First-principles data

* Ag15Ge2P15N32 in P1: HSE06 cell volume per atom 11.2 Å³/atom
* NiAs-type MgSe: r2SCAN cell volume per atom 20.6 Å³/atom
* RaAcS2 in R-3m: PBEsol cell volume per atom 30.4 Å³/atom
* trigonal Ca2Ta6C7 in P-3m1, trigonal: r2SCAN cell volume per atom 13.0 Å³/atom